First-principles data

1. single interstitial Zn atom in a-ZrSiO4, charge 0, mean over cells' lowest sites: r2SCAN meta-GGA (remark: this method missed its lab check; a learned potential made the glass) separation of the zinc atom from its closest neighbor 1.96 Å
2. GaAs (F-43m), Zn interstitial at the As core of the perfect 60° dislocation, Burgers vector 1/2⟨110⟩, line along ⟨110⟩, glide plane (111), core structure: glide set, with a 5/7 ring and a single period, one defect per 16.0 Å of line: r2SCAN meta-GGA nearest-neighbour distance of Zn in the bulk, charge state +2 2.51 Å, net charge on the zinc atom from Löwdin population analysis, for the bulk defect with total charge +2 1.40 e
3. GaSb (F-43m), Zn on Ga's site at the Ga core of the 30° Shockley partial, Burgers vector 1/6⟨112⟩, line along ⟨110⟩, glide plane (111), core structure: glide set, with its core atoms paired along the line, one defect per 17.3 Å of line: r2SCAN meta-GGA shortest interatomic distance to Zn at the core in charge state -1 2.65 Å, q_Löwdin(Zn) at the dislocation core, defect charge q = -1 1.15 e, distance from the dislocation core center to the most stable site, q = -1 3.7 Å, excess Voronoi volume, in the undecorated dislocation core, of the lowest-energy site for defect charge -1 5.0 %